{"compound": "SmK2P2S7", "space_group": "C2, monoclinic", "system": "(001) face, top layer K, then S", "method": "r²SCAN+rVV10", "remark": "4f levels left out", "half the trace of the surface stress tensor (tensile positive) [N/m]": 0.0}
{"compound": "RhMnGe", "space_group": "Ima2, orthorhombic", "system": "(110) face, top layer a half layer of Rh, then Mn", "method": "r²SCAN", "half the trace of the surface stress tensor (tensile positive) [N/m]": 0.0}
{"compound": "Cd2Cu2Ba2S5", "space_group": "C2/m, monoclinic", "system": "(001) face, top layer a half layer of S, then S and Ba", "method": "r²SCAN", "half the trace of the surface stress tensor (tensile positive) [N/m]": 0.2}
{"compound": "YIrSn", "space_group": "Pnma", "system": "(100) surface, ending in Y over Sn", "method": "r²SCAN", "half the trace of the surface stress tensor (tensile positive) [N/m]": 1.4}
{"compound": "SnNi2Sc2", "space_group": "P4/mbm, tetragonal", "system": "(100) face, top layer Sc, then Ni", "method": "r²SCAN", "half the trace of the surface stress tensor (tensile positive) [N/m]": 1.0}
{"compound": "α-Pd3Mg", "space_group": "I4/mmm, tetragonal", "system": "(101) face, top layer a half layer of Pd, then Mg, Pd and Pd", "method": "r²SCAN", "half the trace of the surface stress tensor (tensile positive) [N/m]": 1.4}
{"compound": "Ga4CoSr", "space_group": "Pmma, orthorhombic", "system": "(101) face, top layer a half layer of Ga, then Sr", "method": "r²SCAN", "half the trace of the surface stress tensor (tensile positive) [N/m]": 0.8}
{"compound": "GaZn6Ca2", "space_group": "P-3m1, trigonal", "system": "(10-11) face, top layer Ca, then Zn", "method": "r²SCAN", "half the trace of the surface stress tensor (tensile positive) [N/m]": 0.8}
{"compound": "HfLa2Se5", "space_group": "Pnma, orthorhombic", "system": "(011) face, top layer La, then Se", "method": "r²SCAN", "half the trace of the surface stress tensor (tensile positive) [N/m]": 1.0}
{"compound": "CdPt2Sr2", "space_group": "Immm, orthorhombic", "system": "(001) face, top layer Sr, then Pt2Cd", "method": "r²SCAN", "half the trace of the surface stress tensor (tensile positive) [N/m]": 1.7}
{"compound": "Al9Fe2", "space_group": "P2_1/c, monoclinic", "system": "(111) face, top layer Al, then Al and 2 Al", "method": "r²SCAN", "half the trace of the surface stress tensor (tensile positive) [N/m]": 1.1}
{"compound": "Chevrel-phase Mo6YbS8", "system": "(01-12) face, top layer S, then a half layer of S and Mo", "method": "r²SCAN", "half the trace of the surface stress tensor (tensile positive) [N/m]": 0.7}
{"compound": "NiNd2BaO5", "space_group": "Immm, orthorhombic", "system": "(010) face, top layer 2 O, then BaNd2NiO", "method": "r²SCAN+U", "remark": "4f levels left out", "half the trace of the surface stress tensor (tensile positive) [N/m]": 1.4}
{"compound": "K3HoP2O8", "space_group": "P2_1/m, monoclinic", "system": "(100) face, top layer a half layer of K, then O", "method": "r²SCAN", "half the trace of the surface stress tensor (tensile positive) [N/m]": 0.2}
{"compound": "β-ZrSi", "space_group": "Cmcm, orthorhombic", "system": "(001) face, top layer ZrSi, then ZrSi", "method": "r²SCAN", "half the trace of the surface stress tensor (tensile positive) [N/m]": 1.7}
{"compound": "Sc3SeS2", "space_group": "Immm, orthorhombic", "system": "(001) face, top layer a half layer of ScSe, then S", "method": "r²SCAN", "half the trace of the surface stress tensor (tensile positive) [N/m]": 1.5}